Computed values

amorphous Al2O3, reaction Al-O + HBr → Al-Br + H-O of one molecule with one Al-O bond, at one 1.74 Å bond picked as typical, with the attacked Al bonded to 4 O, and the leaving O to 3 Al at angles of 114° and 116° to the bond by rev-vdW-DF2 on r²SCAN+rVV10 geometries (remark: barely checked against measurements; a learned potential made the glass; other bonds change too; probably about 0.2 eV too low, to judge by coupled cluster on molecules; the search is unsure in glasses with a metal; the highest of 2 saddles; includes the molecule's move from another atom, where it may react more easily; the attacked bond doesn't fully break; a higher saddle may lie on the way; the search may have missed a lower form) → energy barrier relative to the most stable pre-reaction complex at the bond 1.18 eV
uncovered Si0.5Ge0.5(001) growth surface with 2×1 surface symmetry, reaction SiH3CH3(g) → SiH2CH3* + H* (dissociative adsorption) at the two atoms of one dimer (bare Si and bare Si), surface supercell of 2.46 nm² by RPBE//r²SCAN+rVV10 (remark: r2SCAN+rVV10 missed its lab check on barriers; one random arrangement of the alloy) → energy barrier measured from the adsorbed state 0.33 eV, transition-state energy relative to the separated reactants 0.36 eV, barrier for the reverse reaction 1.91 eV, overall energy barrier (largest rise from any state to a later one) 0.36 eV
α-cristobalite SiO2(101) with 4.9 single silanols per nm², reaction O-MoCl4* + BH3 → O-MoHCl3* + BH2Cl (ligand swap with a co-reactant; following O-H* + MoCl5 → O-MoCl4* + HCl; the grafted Mo is bonded to one O of the surface), 1.63 nm² cell by rev-vdW-DF2//r²SCAN+rVV10 (remark: not checked against measurements) → energy barrier measured from the adsorbed state 0.71 eV, transition-state energy relative to the separated reactants -0.23 eV, reverse activation energy from the adsorbed products 0.43 eV, overall activation energy, largest rise from any state to a later one, with desorption included 0.94 eV
GaN(0001), with three Cl for every four top Ga atoms, etch step *GaCl + *N + HF(g) + HF(g) → *GaCl-F + *N-H + HF(g) (HF splitting its H-F bond over GaCl and N, with a second HF as the proton's relay), at a site where one N atom starts bonded to Ga at 1.93, Ga at 1.94, Ga at 1.95, Ga at 1.98 Å, 1.05 nm² cell by rev-vdW-DF2//r²SCAN+rVV10 (remark: not checked against measurements; a higher saddle may lie on the way; other bonds change too; the polar slab has an unscreened field; the saddle covers only a later part of the step) → energy barrier from the adsorbed state 1.84 eV, transition-state energy relative to the separated reactants 1.13 eV, overall energy barrier, desorption included (largest energy rise from any state to any later state) 1.84 eV
a-HfO2 slab with 6.7 surface OH per nm², reaction SiMe(NMe2)3 → SiMe(NMe2)2* + NMe2* (SiMe(NMe2)3 = tris(dimethylamino)(methyl)silane), supercell area of 1.19 nm² by ωB97M-V//r²SCAN+rVV10 (remark: r2SCAN+rVV10 missed its lab check on barriers; one patch of a glass that a learned potential made) → reaction barrier from the adsorbed state 1.51 eV, transition-state energy relative to the separated reactants 0.27 eV
Si(110) with a monolayer of H (one on each outermost Si atom), etch step (*Si)(*SiH)2Si(OH) + H2O(g) + NH3(g) → (*Si)(*SiH)Si(OH)2 + *SiH2 + NH3(g) (H2O breaking the Si-Si chain bond, with NH3 as the proton's relay), in-plane cell area of 1.25 nm² by HSE06-D3(BJ)//r²SCAN+rVV10 with a CCSD(T) cluster correction (remark: r2SCAN+rVV10 missed its lab check on barriers) → activation energy Ea with respect to the adsorbed reactant state 2.54 eV, transition-state energy relative to the separated reactants 1.73 eV, reverse activation energy relative to the adsorbed products 1.99 eV
GeO2 glass, reaction Ge-O + H2O → Ge-OH + H-O of one molecule with one Ge-O bond, one bond chosen as representative, 1.76 Å long, coordination 4 O at the attacked Ge and 2 Ge at the leaving O, angle at that O 126° by r²SCAN+rVV10 (remark: barely checked against measurements; a learned potential made the glass; other bonds change too; probably about 0.2 eV too low, to judge by coupled cluster on molecules; the highest of 2 saddles; includes the molecule's move from another atom, where it may react more easily) → energy barrier relative to the most stable pre-reaction complex at the bond 1.44 eV
bare TiN(100), reaction [C4H9O3P]H* + MoOCl4 → [C4H9O3P]MoOCl3* + HCl at a full inhibitor layer of butylphosphonic acid (bound by BuPO3H2 → PC4H10O3* + ½ H2; 5.6 per nm²), 1.78 nm² cell by r²SCAN+rVV10 (remark: not checked against measurements; from a constrained structure, not a true saddle; its electronic state is in doubt; the adsorbed precursor is ionized, so this holds only at about one per cell) → reaction barrier from the adsorbed state 6.19 eV